## Y6Sb3Te2Se (space group C2/m)
LAK results
remark: doubtful: it includes the strain energy of another functional's geometry
energy of mixing from Y2SbTe and Y2SbSe in the P4/mmm structure: -2.832 meV/atom